First-principles data

According to r²SCAN+rVV10, Cu$_2$MgSiS$_4$ (I$\bar{4}$2m) has a calculated density of 3.47 g/cm3, a signed distance to the hull of all other phases (positive above) of 9 meV atom⁻¹ and an E$_{coh}$ per atom of 4.25 eV/atom. In the lab, Cu2MgSiS4 (phase not stated) shows a density of 3.392 g/cm³ (X-ray density, orthorhombic).
According to r²SCAN+rVV10, NiAs-type TiAs (P63/mmc) has a calculated density of 5.84 g/cm3, a signed distance to the hull of all other phases (positive above) of 11 meV atom⁻¹, an E$_{coh}$ per atom of 5.06 eV/atom and a D(E$_F$) of 0.79 per eV per atom.
According to r²SCAN+rVV10, Ti$_2$VMo$_2$ (R$\bar{3}$m) has a calculated density of 7.36 g/cm3, a signed distance to the hull of all other phases (positive above) of 40 meV atom⁻¹, an E$_{coh}$ per atom of 5.42 eV/atom and a D(E$_F$) of 1.10 per eV per atom.
According to r2SCAN, La$_2$HgS$_4$ (I$\bar{4}$2d) has a calculated density of 5.04 g/cm3, a signed distance to the hull of all other phases (positive above) of 83 meV atom⁻¹ and an E$_{coh}$ per atom of 4.66 eV/atom.
At the r2SCAN level, BaSi$_6$ON$_8$ (Imm2) shows a calculated density of 3.77 g/cm3, a signed distance to the hull of all other phases (positive above) of -9 meV atom⁻¹ and an E$_{coh}$ per atom of 5.99 eV/atom.
According to r2SCAN, Ba$_3$V$_4$O$_{13}$ (C2/c) has a calculated density of 4.05 g/cm3, a signed distance to the hull of all other phases (positive above) of 2 meV atom⁻¹ and an E$_{coh}$ per atom of 6.04 eV/atom.
At the r2SCAN level, Tl$_2$Ag$_2$SnTe$_4$ (P2/c) shows a calculated density of 7.21 g/cm3, a signed distance to the hull of all other phases (positive above) of 134 meV atom⁻¹ and an E$_{coh}$ per atom of 2.60 eV/atom.
At the r2SCAN level, Ag4(SO4)Se (P213) shows a calculated density of 6.29 g/cm3, a signed distance to the hull of all other phases (positive above) of -6 meV atom⁻¹ and an E$_{coh}$ per atom of 3.58 eV/atom.
At the r2SCAN level, LuSbO$_4$ (P2$_1$/c) shows a calculated density of 8.22 g/cm3, a signed distance to the hull of all other phases (positive above) of -65 meV atom⁻¹ and an E$_{coh}$ per atom of 5.64 eV/atom.
According to r²SCAN+rVV10, RhSbSe (P2$_1$3) has a calculated density of 8.46 g/cm3, a signed distance to the hull of all other phases (positive above) of -133 meV atom⁻¹ and an E$_{coh}$ per atom of 4.42 eV/atom. In experiments on it, the density is 8.56 g/cm³ (pyrite type, 298 K, ordered, X-ray density).
At the r2SCAN level, Au$_2$HgIn$_2$Sn (R3m) shows a calculated density of 10.84 g/cm3, a signed distance to the hull of all other phases (positive above) of 19 meV atom⁻¹, an E$_{coh}$ per atom of 2.74 eV/atom and a D(E$_F$) of 0.33 per eV per atom.
According to r2SCAN, Ti$_3$Co$_4$Cu (P4/mmm) has a calculated density of 7.22 g/cm3, a signed distance to the hull of all other phases (positive above) of 33 meV atom⁻¹, an E$_{coh}$ per atom of 4.88 eV/atom and a D(E$_F$) of 0.43 per eV per atom.
According to optB86b-vdW, W2Si (I4/mcm) has a calculated density of 15.11 g/cm3, a signed distance to the hull of all other phases (positive above) of 52 meV atom⁻¹ and a D(E$_F$) of 0.59 per eV per atom.
According to r2SCAN, FeCo$_5$Al$_4$ (R$\bar{3}$m) has a calculated density of 6.68 g/cm3, a signed distance to the hull of all other phases (positive above) of 27 meV atom⁻¹, an E$_{coh}$ per atom of 4.72 eV/atom and a D(E$_F$) of 0.44 per eV per atom.
According to r2SCAN, CoOs$_3$ (I4/mmm) has a calculated density of 18.90 g/cm3, a signed distance to the hull of all other phases (positive above) of 569 meV atom⁻¹, an E$_{coh}$ per atom of 6.70 eV/atom and a D(E$_F$) of 0.67 per eV per atom.
At the r2SCAN level, Sc$_6$O$_5$ (C2/m) shows a calculated density of 4.37 g/cm3, a signed distance to the hull of all other phases (positive above) of 72 meV atom⁻¹, an E$_{coh}$ per atom of 6.34 eV/atom and a D(E$_F$) of 0.47 per eV per atom.